| Formula | Space group | Method | Formation enthalpy [eV/atom] |
|---|---|---|---|
| As2In4PSb | Cm, #8 | PET-OMat-S (machine-learned potential) | -0.18 |